{"compound": "amorphous In-Ga oxide (In:Ga = 2:1)", "system": "O atom (bonded to 3 Ga; 2.81 Å from the defect) at an O vacancy holding two H (charge +2; as one H on metal and a hydroxyl; the missing O was bonded to 2 In and 2 Ga; nearest metals Ga at 1.8 Å, Ga at 1.9 Å, In at 2.7 Å, In at 3.2 Å and Ga at 3.5 Å)", "method": "HSE06 on r2SCAN geometries", "remark": "such values missed their lab check; a learned potential made the glass; includes a lasting rearrangement of the glass", "¹⁷O quadrupolar coupling constant C_Q [MHz]": 7.24}